Computed values

lanthanum palladium oxide (La3Pd2O7) (I4/mmm, tetragonal) by r2SCAN+rVV10 -> cell volume per atom 13.7 A^3/atom
iron boride (Fe3B) (Pnma, orthorhombic), under biaxial strain of +2% in the (010) plane by r²SCAN (remark: doubtful) -> cell volume per atom 10.2 A^3/atom
Ti2CoAl3 (R-3m) by SevenNet-l3i5 (machine-learned potential) -> cell volume per atom 14.7 A^3/atom
intermetallic In2CuAu3Sn3 (P3m1, trigonal) by r²SCAN -> cell volume per atom 22.9 A^3/atom
CaLaLiSSe2 (Cmcm, orthorhombic) by WC -> cell volume per atom 23.9 A^3/atom
CaSeO3 (P21/c) by GGA-PBEsol -> cell volume per atom 14.0 A^3/atom
CrBrI2 (Ama2, orthorhombic) by optPBE-vdW (remark: not the ground state) -> cell volume per atom 34.8 A^3/atom
ordered Zr0.5Ti0.5PdCuAl (P-4m2, tetragonal), +1.5% axial strain in the [001] direction by r²SCAN -> cell volume per atom 15.1 A^3/atom
intermetallic Mg2RhAl3 (R-3m, rhombohedral), at 10 GPa by r²SCAN -> cell volume per atom 15.3 A^3/atom
Cd2SnCuS4 (Imm2) by r2SCAN+rVV10 -> cell volume per atom 22.1 A^3/atom
intermetallic WIr3Co2 (C2/m, monoclinic), -0.75% axial strain in the [001] direction by GGA-PBEsol -> cell volume per atom 13.2 A^3/atom
lanthanum manganese cobalt phosphide (LaMnCoP2) (F222, orthorhombic) by GGA-PBEsol -> cell volume per atom 15.5 A^3/atom
Hf5Zn3 (P4/mmm) by N12 -> cell volume per atom 18.7 A^3/atom
YScAu2Cd2 (P4/mmm), -3% biaxial strain in the (110) plane by GGA-PBEsol -> cell volume per atom 19.5 A^3/atom
barium hafnium selenide (Ba5Hf4Se13) (I4/mmm, tetragonal) by GGA-PBEsol -> cell volume per atom 28.3 A^3/atom
intermetallic Pd6NiIn2 (C2/m, monoclinic) by r²SCAN -> cell volume per atom 15.6 A^3/atom